DFT results

Within r2SCAN+rVV10, Cs3TlSb2 [Ibam] is found to have a 5p-projected electron count per Cs site in the occupied bands of 6.0, a Cs 5p-band center vs. VBM (occupied states) of -9.63 eV, a 6s-projected electron count per Tl site in the occupied bands of 1.4, a Tl 6s-band center vs. VBM (occupied states) of -6.02 eV, a 6p-projected electron count per Tl site in the occupied bands of 1.9 and a 5s-projected electron count per Sb site in the occupied bands of 1.7. parafransoletite (Ca3Be2(HPO4)2(PO4)2·4H2O) was studied in DFT (r2SCAN), where its effective mass of electrons at an angle of 3° to the normal of the (100) plane equals 0.50 mₑ, its effective mass of electrons at an angle of 2° to the crystallographic c axis equals 0.53 mₑ and its effective electron mass at 5° to the b* axis equals 0.54 mₑ. IrWTe4 [Cm] was studied in r2SCAN+rVV10, where its zz component of the W electric-field-gradient tensor in its principal axis system equals 9.16 ×10²¹ V/m² and its asymmetry parameter η of the W EFG tensor equals 0.98. Within DFT (r2SCAN), LaPd8Pt4 [I4/mmm] is found to have a width of the hyperbolic region of 0.00 eV and an average interband dielectric loss factor ε″ over the 800–2500 nm band of 54.